intermetallic Sr4HgPb2(0001) surface (R-3m), 9.2 Å film | HSE12 | ionisation energy 2.70 eV